First-principles data

LaFeGa6 in P4/mmm by DFT (r2SCAN) → bulk modulus 84 GPa
WCoB in Pnma, double counting: fixed, bands: r2scan, kelvin: 600 by r2SCAN+DMFT at 600 K with a fixed double counting → magnetic ions' share of the states at the poorer edge of the gap by DMFT, taken as 0 if there is no gap or a wide band sets it 0.00 %